formula & space group & system & method & result \\
\hline
hafnium tin selenide (Hf$_2$SnSe$_6$) & P$\bar{3}$m1, #164 & +0.5% biaxial strain in the (0001) plane & DFT (LDA) & strain-induced change in total energy 0.530 meV/atom; average in-plane normal stress (+ tensile, − compressive) 0.712 GPa \\
indium aluminum phosphide (In$_3$Al$_2$P$_5$) & I$\bar{4}$m2, #119 & +2% biaxial strain in the (001) plane & DFT-PBEsol & strain-induced change in total energy 5.642 meV/atom; average in-plane normal stress (+ tensile, − compressive) 1.905 GPa \\
ZrAuAl & F-43m & +2% biaxial strain in the (001) plane & DFT-r2SCAN & strain-induced change in total energy 9.829 meV/atom; average in-plane normal stress (+ tensile, − compressive) 3.740 GPa \\
In4Bi & P-3m1 & +0.8% uniaxial strain along [1-100] & MACE-MPA-0 (machine-learned potential) & strain-induced change in total energy 0.061 meV/atom; uniaxial stress σ (positive in tension) 0.093 GPa \\
Ti-Mn-Fe compound Ti$_3$Mn$_2$Fe & P4/mmm, #123 & -1.5% biaxial strain in the (001) plane & PET-OMat-S (machine-learned potential) & strain-induced change in total energy 6.344 meV/atom; average in-plane normal stress (+ tensile, − compressive) -5.282 GPa \\
epsilon-InSe & P-6m2 & +2.4% biaxial strain in the (0001) plane & r²SCAN+D3(BJ) & strain-induced change in total energy 8.456 meV/atom; average in-plane normal stress (+ tensile, − compressive) 1.873 GPa \\
Ba$_4$SeS$_2$Te & Pmmm, #47 & +1.5% uniaxial strain along [001], other dimensions held & MACE-MPA-0 (machine-learned potential) & strain-induced change in total energy 1.752 meV/atom; uniaxial stress σ (positive in tension) 0.987 GPa \\
InAl$_3$As$_2$Sb$_2$ & R3m, #160 & +1.5% biaxial strain in the (0001) plane & r²SCAN+SOC & strain-induced change in total energy 4.890 meV/atom; average in-plane normal stress (+ tensile, − compressive) 1.856 GPa \\
silicon carbide & Imm2, #44 & +1.6% biaxial strain in the (100) plane & GFN1-xTB (tight binding) & strain-induced change in total energy 8.360 meV/atom; average in-plane normal stress (+ tensile, − compressive) 7.054 GPa \\
rhombohedral BiAlO3 & R3c & +4.5% shear strain between [1-100] and [11-20] & DFT (LDA) & strain-induced change in total energy 6.803 meV/atom; shear stress 4.474 GPa \\
magnesium silver chloride (MgAgCl$_3$) & P$\bar{3}$1m, #162 & -1.2% biaxial strain in the (11-20) plane & DFT (LDA) & strain-induced change in total energy 1.056 meV/atom; average in-plane normal stress (+ tensile, − compressive) -0.683 GPa \\
cerium iron germanide (CeFeGe$_3$) & I4mm, #107 & -1% uniaxial strain along [001] & DFT-PBEsol & strain-induced change in total energy 0.823 meV/atom; uniaxial stress σ (positive in tension) -1.350 GPa \\
Pb3SeTe2 & Immm & +1% biaxial strain in the (001) plane & SevenNet-l3i5 (machine-learned potential) & strain-induced change in total energy 1.488 meV/atom; average in-plane normal stress (+ tensile, − compressive) 0.702 GPa \\
cadmium zinc oxide (Cd$_3$ZnO$_4$) & P$\bar{4}$3m, #215 & -1% biaxial strain in the (110) plane & DFT-PBEsol & strain-induced change in total energy 1.111 meV/atom; average in-plane normal stress (+ tensile, − compressive) -1.185 GPa \\
molybdenum tungsten oxide (Mo$_3$WO$_{12}$) & Cm, #8 & -1.2% biaxial strain in the (001) plane & r²SCAN+SOC & strain-induced change in total energy 2.198 meV/atom; average in-plane normal stress (+ tensile, − compressive) -2.207 GPa \\
CrMo3Ru2 & R-3m & +1.2% biaxial strain in the (11-20) plane & MACE-MPA-0 (machine-learned potential) & strain-induced change in total energy 4.856 meV/atom; average in-plane normal stress (+ tensile, − compressive) 4.399 GPa \\
SiGe & P6$_3$mc, #186 & +0.5% biaxial strain in the (10-10) plane & DFT-r2SCAN & strain-induced change in total energy 0.659 meV/atom; average in-plane normal stress (+ tensile, − compressive) 0.987 GPa \\
tantalum pentoxide & Pmmn, #59 & -0.8% biaxial strain in the (100) plane & DFT-r2SCAN & strain-induced change in total energy 2.309 meV/atom; average in-plane normal stress (+ tensile, − compressive) -2.767 GPa \\
dicalcium silicide & Fm$\bar{3}$m, #225 & +1.5% uniaxial strain along [001] & WC & strain-induced change in total energy 1.632 meV/atom; uniaxial stress σ (positive in tension) 1.177 GPa \\
IGZO & R3m, #160 & +1% biaxial strain in the (0001) plane & DFT-PBEsol & strain-induced change in total energy 1.746 meV/atom; average in-plane normal stress (+ tensile, − compressive) 2.543 GPa \\
Ga$_2$AlN$_2$P & P3m1, #156 & +2% biaxial strain in the (11-20) plane & PET-OMAD-S (machine-learned potential) & strain-induced change in total energy 8.503 meV/atom; average in-plane normal stress (+ tensile, − compressive) 4.918 GPa \\
A-type lanthanum oxide & - & +0.75% uniaxial strain along [1-100] & DFT (LDA) & strain-induced change in total energy 0.274 meV/atom; uniaxial stress σ (positive in tension) 0.800 GPa \\
YInGe$_2$O$_7$ & C2, #5 & -1% biaxial strain in the (001) plane & PET-OMAD-S (machine-learned potential) & strain-induced change in total energy 1.449 meV/atom; average in-plane normal stress (+ tensile, − compressive) -1.756 GPa \\
rhombohedral Cl6 K2 La1 Rb1 & R3 & +1.5% [0001] uniaxial strain & DFT-PBEsol & strain-induced change in total energy 0.241 meV/atom; uniaxial stress σ (positive in tension) 0.147 GPa \\
barium lead iodide (BaPbI) & R$\bar{3}$m, #166 & +3% uniaxial strain along [11-20], other dimensions held & rev-vdW-DF2 & strain-induced change in total energy 3.912 meV/atom; uniaxial stress σ (positive in tension) 0.892 GPa \\
wurtzite magnesium selenide & P6$_3$mc, #186 & +2.25% uniaxial strain along [1-100] & DFT (LDA) & strain-induced change in total energy 1.634 meV/atom; uniaxial stress σ (positive in tension) 0.986 GPa \\
C40 CrSi2 & P6222 & -1.5% biaxial strain in the (0001) plane, other dimensions held & PET-OMat-S (machine-learned potential) & strain-induced change in total energy 8.190 meV/atom; average in-plane normal stress (+ tensile, − compressive) -7.682 GPa \\
CsCl-type KH & Pm-3m & -1.2% biaxial strain in the (001) plane & DFT-r2SCAN & strain-induced change in total energy 0.949 meV/atom; average in-plane normal stress (+ tensile, − compressive) -0.685 GPa \\
scandium yttrium aluminum nitride (Sc$_2$YAl$_2$N$_5$) & R3m, #160 & +1.5% biaxial strain in the (0001) plane & DFT-r2SCAN & strain-induced change in total energy 7.488 meV/atom; average in-plane normal stress (+ tensile, − compressive) 7.238 GPa \\
hafnium zirconium tin selenide (Hf$_2$ZrSnSe$_8$) & P3m1, #156 & +2.4% shear strain between [11-20] and [0001] & r²SCAN+D3(BJ) & strain-induced change in total energy 0.451 meV/atom; shear stress 0.234 GPa \\
K$_3$Na$_6$As$_2$P & Immm, #71 & -1.5% biaxial strain in the (010) plane & DFT-r2SCAN & strain-induced change in total energy 1.661 meV/atom; average in-plane normal stress (+ tensile, − compressive) -0.752 GPa \\
Lu$_2$C$_3$N$_6$ & R$\bar{3}$c, #167 & +1.6% uniaxial strain along [1-100] & DFT-r2SCAN & strain-induced change in total energy 0.577 meV/atom; uniaxial stress σ (positive in tension) 0.771 GPa \\